First-principles data

- MgLa2Au3Ga4 (space group P-4m2), neutral Ga vacancy (site 3 of 3), 30-atom cell, from the pure elements: DFT-HSE06 (remark: doubtful: it includes the strain energy of another functional's geometry) formation enthalpy 1.36 eV
- ZrTiN (space group C2/m, monoclinic), neutral missing nitrogen atom (v_N), 36-atom supercell, elemental reference states: r2SCAN+SOC (remark: doubtful: it includes the strain energy of another functional's geometry) formation enthalpy 4.40 eV
- InNiSn (space group F-43m, cubic), neutral indium on the nickel site (In_Ni), 24-atom supercell, elemental reference states: rMS-RPBEl formation enthalpy 1.92 eV
- Mn2FeInN (space group P4/mmm, tetragonal), neutral iron on the indium site (Fe_In), 30-atom supercell, elemental reference states: DFT-HSE06 (remark: doubtful: it includes the strain energy of another functional's geometry) formation enthalpy -0.73 eV
- TiSn2Pt2Se10, neutral missing selenium atom (v_Se) (next to 1 Pt and 2 Sn) in a sheet, 30-atom supercell, elemental reference states: DFT-PBEsol formation enthalpy 1.55 eV
- NaBa4B3N6 (space group Im-3m, cubic), neutral interstitial nitrogen (N_i), 28-atom supercell, elemental reference states: DFT-PBEsol formation enthalpy 2.14 eV
- Ca2ScPt4Si3 (space group C222, orthorhombic), neutral missing silicon atom (v_Si) (8-fold site), 30-atom supercell, elemental reference states: DFT-HSE06 (remark: doubtful: it includes the strain energy of another functional's geometry) formation enthalpy 2.11 eV
- ZrP (space group R3m), neutral P vacancy (site 1 of 2), 28-atom cell, P-rich: DFT (LDA) (remark: doubtful: it includes the strain energy of another functional's geometry) formation enthalpy 3.99 eV
- Sc4GeTeSe2 (space group P2/m), neutral Sc vacancy (next to 2 Ge, 3 Se and 1 Te), 32-atom cell, from the pure elements: optB88-vdW (remark: doubtful: it includes the strain energy of another functional's geometry) formation enthalpy 2.13 eV
- CdHg5SeTe5 (space group P1, triclinic), neutral selenium on the mercury site (Se_Hg) (site 4 of 5), 24-atom supercell, elemental reference states: PET-OMAD-S (machine-learned potential) formation enthalpy 1.36 eV
- Y6Zn5Sn (space group Immm, orthorhombic), neutral missing yttrium atom (v_Y) (next to 2 Sn, 6 Y and 6 Zn), 24-atom supercell, elemental reference states: DFT-HSE06 (remark: doubtful: it includes the strain energy of another functional's geometry) formation enthalpy 1.81 eV
- HgZn4Se2Te3 (space group Cm, monoclinic), neutral interstitial hydrogen atom (H_i), 30-atom supercell, elemental reference states: OFR2 (remark: doubtful: it includes the strain energy of another functional's geometry) formation enthalpy 1.38 eV
- WPd12In3 (space group P4/mmm, tetragonal), neutral missing palladium atom (v_Pd) (site 5 of 5), 32-atom supercell, elemental reference states: DFT-PBEsol formation enthalpy 1.28 eV
- CsCuZrSe3 (space group Cmcm, orthorhombic), neutral zirconium on the copper site (Zr_Cu), 36-atom supercell, elemental reference states: DFT-HSE06 (remark: doubtful: it includes the strain energy of another functional's geometry) formation enthalpy 0.09 eV
- ScGa4Al3N8 (space group Cm), neutral Ga vacancy (site 4 of 4), 32-atom cell, from the pure elements: DFT-HSE06 formation enthalpy 7.88 eV
- FeNiSb6 (space group C2/m, monoclinic), neutral interstitial antimony (Sb_i), 32-atom supercell, elemental reference states: DFT-r2SCAN formation enthalpy 1.81 eV
- BiTe2 (space group C2/m), neutral Bi-on-Te antisite (site 4 of 4), 36-atom cell, Te-rich: HSE06+D3(BJ) (remark: doubtful: it includes the strain energy of another functional's geometry) formation enthalpy 1.20 eV
- MgZnSe2 (space group Cm), neutral Mg-on-Zn antisite (site 3 of 3), 24-atom cell, from the pure elements: AM05 (remark: doubtful: it includes the strain energy of another functional's geometry) formation enthalpy -1.17 eV
- Sr2ZrTiO6 (space group C2/m, monoclinic), neutral titanium on the strontium site (Ti_Sr), 30-atom supercell, elemental reference states: DFT-HSE06 (remark: doubtful: it includes the strain energy of another functional's geometry) formation enthalpy 2.91 eV
- Ba2ZnGa4Ge3 (space group P-4m2, tetragonal), neutral zinc on the germanium site (Zn_Ge) (4-fold site), 30-atom supercell, elemental reference states: MS-PBEl (remark: doubtful: it includes the strain energy of another functional's geometry) formation enthalpy -0.04 eV
- ZrCuGa (space group Imm2, orthorhombic), neutral missing copper atom (v_Cu), 24-atom supercell, elemental reference states: SevenNet-0 (machine-learned potential) formation enthalpy 1.03 eV
- BaSn2Ge2 (space group I4/mmm, tetragonal), neutral interstitial carbon atom (C_i), 25-atom supercell, elemental reference states: DFT-HSE06 (remark: doubtful: it includes the strain energy of another functional's geometry) formation enthalpy 2.59 eV
- ordered W0.8Mo0.2Si2 (space group Immm, orthorhombic), neutral molybdenum on the tungsten site (Mo_W) (site 1 of 2), 30-atom supercell, elemental reference states: SCAN (remark: doubtful: it includes the strain energy of another functional's geometry) formation enthalpy -0.54 eV
- YSc3Al2N6 (space group C2/m, monoclinic), neutral missing scandium atom (v_Sc) (site 1 of 2), 36-atom supercell, elemental reference states: DFT-HSE06 (remark: doubtful: it includes the strain energy of another functional's geometry) formation enthalpy 11.65 eV
- YPd3Au4 (space group C2/m, monoclinic), neutral yttrium on the palladium site (Y_Pd) (next to 8 Au and 4 Pd), 32-atom supercell, elemental reference states: PET-OMat-S (machine-learned potential) formation enthalpy -2.28 eV
- Ge2Sb4STe7 (space group Cm, monoclinic), neutral missing antimony atom (v_Sb) (site 1 of 4), 42-atom supercell, elemental reference states: rVV10 formation enthalpy 1.24 eV
- Ir8Pt (space group I4/mmm, tetragonal), neutral interstitial oxygen atom (O_i), 27-atom host supercell, Ir-rich regime: vdW-DF2 (remark: doubtful: it includes the strain energy of another functional's geometry) formation enthalpy 4.33 eV
- Ca2Zn3InGa4 (space group P-4m2), neutral Ca vacancy, 30-atom cell, from the pure elements: DFT-PBEsol (remark: doubtful: it relaxed to a cell whose proportions differ from the given one's by over 8%) formation enthalpy 2.97 eV
- ordered NbAs0.5P0.5 (space group Cm, monoclinic), neutral missing niobium atom (v_Nb) (site 4 of 4), 24-atom supercell, elemental reference states: rev-vdW-DF2 (remark: doubtful: it includes the strain energy of another functional's geometry) formation enthalpy 3.78 eV
- AgCd2AlSe4 (space group I-42m, tetragonal), neutral interstitial krypton atom (Kr_i), 32-atom supercell, elemental reference states: DFT-r2SCAN formation enthalpy 2.89 eV
- Au2In2BiSb (space group P-4m2, tetragonal), neutral missing indium atom (v_In) (site 2 of 2), 24-atom supercell, elemental reference states: DFT (LDA) formation enthalpy 1.42 eV
- Li2PbSnS2Se2 (space group C2, monoclinic), neutral interstitial hydrogen atom (H_i), 32-atom supercell, elemental reference states: r2SCAN+rVV10 formation enthalpy 1.57 eV